When ScNbC2 (R-3m) (-0.5% biaxial strain in the (0001) plane) is calculated with AM05, the density of states at the Fermi level is 0.162 states/eV per atom and the average v<sub>F</sub> is 5.562 10⁵ m/s.
When monoclinic Mg<sub>2</sub>SO<sub>4</sub> (P2/c) is calculated with revPBE, the calculated direct gap E<sub>g</sub>,dir is 1.822 eV.
We ran DFT (PBE) on tetragonal molybdenum dioxide (optimized at 5 GPa from a rutile starting geometry) and found that its density of states N(E) averaged over approximately E<sub>F</sub> ± 0.2 eV is 0.322 states/eV per atom, its degree of spin polarisation around E<sub>F</sub> is 58.59 % and its maximum site-projected spin moment is 1.121 μ_B.
When rhombohedral TaTi<sub>4</sub>C<sub>5</sub> (R-3m) (ε_[0001] = +3%, uniaxial) is calculated with GFN1-xTB (tight binding), the strain-induced change in total energy is 9.053 meV/atom and the axial stress under uniaxial loading (tensile positive) is 10.53 GPa.
We ran DFT (PBE) on monoclinic VWO<sub>5</sub> (Cc) and found that its mean distance between the vanadium site and the 6 closest atoms is 1.972 Å.
When rhombohedral InGa<sub>2</sub>AlSb<sub>4</sub> (R3m) is calculated with LAK, the calculated band-gap energy is 0.0 eV.
We ran DFT (PBEsol) on cubic germanium antimonide (Fm-3m) (in the SnSb lattice) and found that its density of states N(E) averaged over approximately E<sub>F</sub> ± 0.2 eV is 0.643 states/eV per atom, its average v<sub>F</sub> is 12.74 10⁵ m/s, its shear modulus (VRH average) is 23.73 GPa, its VRH Young's modulus is 55.07 GPa, its stiffness matrix element C11 is 74.67 GPa and its stiffness matrix element C12 is 3.21 GPa.
When orthorhombic ZrTiSi<sub>4</sub> (F222) (ε<sub>biax</sub> = +1.6% in the (001) plane) is calculated with DFT (PBE), the density of states N(E) averaged over approximately E<sub>F</sub> ± 0.2 eV is 0.370 states/eV per atom and the ⟨σ<sub>∥</sub>⟩ (tension positive) is 4.290 GPa.
When MnFeNi4Pt2 (P-4m2) is calculated with PET-OMat-S (machine-learned potential), the formation energy from the elements is -0.2 eV atom⁻¹.
When tetragonal sodium monophosphide (P4/mmm) is calculated with DFT (PBEsol), the density of states N(E) averaged over approximately E<sub>F</sub> ± 0.2 eV is 0.263 states/eV per atom.
We ran MACE-MPA-0 (machine-learned potential) on cubic gadolinium monosulfide (Fm-3m) (remark: not the ground state) and found that its shear modulus (VRH average) is 46.19 GPa, its VRH Young's modulus is 115.8 GPa, its stiffness matrix element C11 is 190.5 GPa, its stiffness matrix element C12 is 22.23 GPa, its stiffness matrix element C44 is 30.19 GPa and its polycrystalline Poisson's ratio ν (Hill average) is 0.254.
We ran optB88-vdW on hexagonal Lu<sub>2</sub>Ni<sub>12</sub>P<sub>7</sub> (P-6) and found that its calculated band-gap energy is 0.0 eV.